When Ca2CuZn5 [#63] is calculated with DFT-r2SCAN, the average QTAIM charge of Ca is 1.38 e, the average QTAIM charge of Cu is -0.81 e and the average QTAIM charge of Zn is -0.39 e. We ran r²SCAN+rVV10 on NaInGeSe4 [#82] and found that its average QTAIM charge of Na is 0.86 e, its average QTAIM charge of In is 1.11 e, its average QTAIM charge of Ge is 1.05 e and its average QTAIM charge of Se is -0.75 e. When FrV2Cl8 [#12] is calculated with r²SCAN+U+rVV10, the average QTAIM charge of Fr is 0.92 e, the average QTAIM charge of V is 1.80 e and the average QTAIM charge of Cl is -0.57 e. When Na3Li2NpO6 [C2/m] is calculated with DFT-r2SCAN, the average QTAIM charge of Na is 0.87 e, the average QTAIM charge of Li is 0.91 e, the average QTAIM charge of Np is 2.85 e and the average QTAIM charge of O is -1.21 e. We ran DFT-r2SCAN on Ni3Cu [Cmmm] and found that its average QTAIM charge of Ni is -0.01 e and its average QTAIM charge of Cu is 0.03 e. When CaPd2Si [#62] is calculated with DFT-r2SCAN, the average QTAIM charge of Ca is 1.39 e, the average QTAIM charge of Pd is -0.77 e and the average QTAIM charge of Si is 0.14 e. When Ag3Zn2F8 [C2/m] is calculated with DFT-r2SCAN, the average QTAIM charge of Ag is 0.91 e, the average QTAIM charge of Zn is 1.52 e and the average QTAIM charge of F is -0.72 e. We ran r²SCAN+rVV10 on C8H16N2O2 [#14] and found that its average QTAIM charge of C is 0.37 e, its average QTAIM charge of H is 0.09 e, its average QTAIM charge of O is -1.27 e and its average QTAIM charge of N is -0.93 e.